Computed values

Within LDA, the (11-20) facet of trigonal CdZnS2 [No. 156] (6.0-Å-thick slab) is found to have a computed band gap of 2.0 eV.

The (10-10) facet of hexagonal HfReSi [No. 189] (6.0-Å-thick slab) was studied in r²SCAN, where its mean distance to the nearest neighbour equals 2.546 Å, its distance between the film's outermost nuclei equals 4.528 Å and its shortest distance between two atoms equals 2.405 Å.

Within PET-OMat-S (machine-learned potential), a cadmium substitutional on gallium (site 1 of 2) in trigonal In2GaN3 [No. 156] (site fraction 1/6) is found to have a substitution energy of 2.0 eV.

Within SevenNet-l3i5 (machine-learned potential), rhombohedral BaCeO2F2 [No. 160] is found to have a volume of 17 Å³/atom.

A zirconium substitutional on lanthanum in cubic LaB6 [No. 221] (site fraction 1/8) was studied in r²SCAN, where its lattice constant a equals 4.146 Å, its mean distance from the doped site to its 24 nearest neighbours equals 3.093 Å and its change in volume per atom equals -0.420 %.

The (010) facet of monoclinic Ga2AsP [No. 8] (17.6-Å-thick slab) was studied in HSE06@PBE, where its ionization energy equals 5.4 eV.

The (010) facet of orthorhombic Ta2W2Mo [No. 42] (4.6-Å-thick slab) was studied in r²SCAN (remark: doubtful: it includes the strain energy of another functional's geometry), where its surface energy equals 3.0 J/m2.

The (0001) surface of β-Sn3N4 [P63/m] (3.4 Å film) was studied in PET-OMat-S (machine-learned potential) (remark: doubtful: the cells may differ in a second way, such as a distortion that only some of them made, so their differences needn't come from the stated change), where its surface energy equals 0.8 J/m2.